Si dangling-bond center (•Si≡N3) with its Si replaced by P near the interface between SiO<sub>2</sub> and the underlying Si<sub>3</sub>N<sub>4</sub>, in the amorphous Si<sub>3</sub>N<sub>4</sub>, 6.8 Å away from interface 1 by HSE (remark: one site in one model; a metastable level; the glass itself may hold the carrier; this method missed its lab check) → E<sub>t</sub> − E<sub>v</sub> (0/-1), a-Si<sub>3</sub>N<sub>4</sub> 3.63 eV